DFT results

Task: estimate the r2SCAN+rVV10 result for InSbTe3(0001) surface (R3m).
Answer: surface energy 0.17 J/m2